formula & symmetry & theory & remark & result \\
\hline
orthorhombic SmYO2Br2 & Imma & SevenNet-0 (machine-learned potential) & doubtful: it relaxed to a cell whose proportions differ from the given one's by over 8% & G_H 14.92 GPa; E_Hill 36.84 GPa; highest phonon frequency at q = 0 for the cell used in the calculation 549.5 cm^-1; Poisson's ratio (Hill) 0.234; longitudinal sound velocity v_l (polycrystalline) 2.928 km/s; transverse sound velocity v_t of the polycrystalline aggregate 1.724 km/s \\
trigonal W4V2CN5 & P3m1 & PET-OMAD-S (machine-learned potential) & - & G_H 179.8 GPa; E_Hill 459.6 GPa; C11 578.8 GPa; C12 240.6 GPa; C13 219.3 GPa; C33 587.7 GPa \\
orthorhombic TiRu2PtAl2 & Cmmm & PBEsol & - & G_H 117.1 GPa; E_Hill 299.0 GPa; Poisson's ratio (Hill) 0.277; longitudinal sound velocity v_l (polycrystalline) 6.150 km/s; transverse sound velocity v_t of the polycrystalline aggregate 3.417 km/s; elastic-constant Debye temperature T_D 472.7 K \\
BaSrAlNbO6 & F-43m & LDA & - & G_H 117.4 GPa; E_Hill 292.4 GPa; highest phonon frequency at q = 0 for the cell used in the calculation 810.6 cm^-1; Poisson's ratio (Hill) 0.245; longitudinal sound velocity v_l (polycrystalline) 7.490 km/s; transverse sound velocity v_t of the polycrystalline aggregate 4.352 km/s \\
rhombohedral BiSb3S2Te4 & R3m & PET-OMat-S+D3(BJ) (machine-learned potential) & - & G_H 16.67 GPa; E_Hill 42.88 GPa; C11 63.53 GPa; C12 20.75 GPa; C13 24.00 GPa; C33 41.02 GPa \\
orthorhombic Ga4PAsSb2 & Pmm2 & AM05 & - & G_H 36.29 GPa; E_Hill 90.19 GPa; Poisson's ratio (Hill) 0.243; H_V (empirical estimate) 5.479 GPa; longitudinal sound velocity v_l (polycrystalline) 4.559 km/s; transverse sound velocity v_t of the polycrystalline aggregate 2.658 km/s \\
monoclinic KTlPbI4 & Cm & AM05 & - & G_H 6.09 GPa; E_Hill 15.38 GPa; highest phonon frequency at q = 0 for the cell used in the calculation 101.3 cm^-1; enthalpy of mixing ΔH_mix from the C2/m end members Tl2PbI4 and K2PbI4 -0.259 meV per atom; Poisson's ratio (Hill) 0.263; longitudinal sound velocity v_l (polycrystalline) 1.912 km/s \\
trigonal TaNbTi2C2 & P3m1 & MACE-MPA-0 (machine-learned potential) & - & G_H 69.37 GPa; E_Hill 186.1 GPa; C11 375.3 GPa; C12 132.2 GPa; C13 99.97 GPa; C33 351.4 GPa \\